Compound	System	Method	Remark	Result
m-HfO$_{2}$	Sn atom occupying a Hf lattice site neighboring a C atom occupying an O lattice site, on the O site with 3 Hf neighbours at a mean 2.08 Å, net spin 0 μB at charge +2 and 1 μB at charge +1, in a metastable form at charge +1	HSE06 + one-dimensional multiphonon theory	it has rearranged away from the named sites; one charge is never the lowest (negative U); from an extrapolated curve; near or past the s-wave limit, so it only shows fast capture; such values missed their lab check badly, and real capture can be far faster	direct MPE electron capture cross section at 300 K (initial charge +2) 5.2e-13 cm²; direct MPE electron capture cross section at 150 K (initial charge +2) 1.1e-12 cm²; direct MPE electron capture cross section at 450 K (initial charge +2) 3.3e-13 cm²; electron trapping coefficient at 300 K via direct multiphonon emission, trap charge state +2 prior to capture 4.9e-06 cm³/s; apparent activation energy for thermally activated electron capture, from σ$_{n}$(T) near 300 K, capture at charge +2 -0.03 eV
Si	Mn in an interstitial position neighboring substitutional B, net spin 5 μB at charge +1 and 4 μB at charge 0	r2SCAN + one-dimensional multiphonon theory with HSE06 coupling	other routes probably dominate; such values missed their lab check badly, and real capture can be far faster	direct NMP hole capture cross section, 300 K, charge state 0 7.6e-18 cm²